DFT results

formula; system; method; remark; result
H_i in low-density a-InGaZnO4 (ρ = 5.53 g/cm³); mean value over the sites; DD-PBE0; "a learned potential made the glass; not checked against measurements; some of its traps are shallow in r2SCAN, and may ionise in a larger cell"; (+1/-1) transition level below the conduction band -0.05 eV
the gas-phase protolysis CuI + (CH3)3CNH2 → Cu((CH3)3CNH) + HI; -; ωB97X-D3(BJ); -; "molar reaction entropy ΔrS at T = 298 K and p = 1 bar -1.8 J/(mol K); zero-point vibrational energy contribution to the heat of reaction -17.9 kJ mol⁻¹"
aminated monoclinic HfO2(001), with 3.8 bridging NH2 and 3.8 bridging OH per nm²; "Mo atom (in F5Mo; bonded to 5 F, and to O of the surface) of reacted MoF6 (split into F5Mo (on O) and F (on Hf)), coverage 0.95 per nm²"; PBEsol ΔSCF on r2SCAN+rVV10 geometries; "its lab check passed, but had no case like this; the surface is metastable, as it has a lower form; its calibration, in a metal, may not carry over; other products may be lower; less sure, as electrons probably drifted into a level that the hole pulls down; functionals disagree widely; less sure for a transition metal in a compound"; Mo 3d5/2 binding energy (referenced to the vacuum level of the adsorbate-free surface, calibrated to one measured line) 237.85 eV
polar-oriented Al0.25Ga0.75N with Si3N4 overlayers; "N atom (bonded to 3 Si at 1.74 to 1.79 Å; 3.6 Å from the defect's centre; 3.6 Å into the amorphous Si3N4 from the interface at the metal face (0001) of Al0.25Ga0.75N) at an N vacancy (charge +1; 5.3 Å into the amorphous Si3N4 from the interface at the N face (000-1) of Al0.25Ga0.75N) in a stack"; r2SCAN ΔSCF on HSE06 geometries; "atoms' shifts narrowly missed their lab check; one small model of the interface; includes a wider rearrangement of the stack"; N 1s chemical shift relative to the same atom in the absence of the defect 0.11 eV
a shorted capacitor of wurtzite ZnO (0001) between Ta-ended TaC(111) electrodes; 8 cation planes thick, rock-salt TaC strained to fit the film, single domain; RPBE on r2SCAN+rVV10 geometries; "not checked against measurements; an interface reacted; sensitive to the k-mesh; carriers spilled into the film in r2SCAN+rVV10, so barriers and fields reflect a pinned band edge, not the interface"; electric field across the film thickness (negative when opposing the polarisation) 4.8 MV/cm
interstitially incorporated Cu in amorphous NbN; initially placed in the largest voids and relaxed, averaged over sites; PBEsol on r2SCAN geometries; "the same calculation in r2SCAN missed its lab check; a learned potential made the glass; an estimate, as the glass settled further at some sites; the glass settled further at some sites; single hops understate the barrier to diffusion"; solution energy at the transition state of the lowest-barrier hop (bulk Cu reference) 2.66 eV
reaction Sc(Me-amd)2* → Sc(Me-amd)* + Me-amd* on Sc/Si-terminated ScSi(010) (axes c < a < b); Me-amd: N,N'-dimethylacetamidinate; rev-vdW-DF2; "this method missed its lab check; the saddle has no imaginary mode on a rigid slab; the barrier may be too low, as DFT didn't follow the whole path; the saddle is mainly another motion than the bond's breaking"; activation barrier relative to the adsorbed reactant 2.51 eV
wurtzite aluminium nitride; Ca–Ti complex (Ca_Al–Ti_Al), q = +1, S = 1/2, approximately C1 symmetry; PBEsol on HSE06 geometries; -; "integrated spin density summed over all Al sites 0.02 electrons; integrated spin density summed over all Ca sites 0.05 electrons; integrated spin density summed over all N sites 0.94 electrons; integrated spin density summed over all Ti sites 0.00 electrons"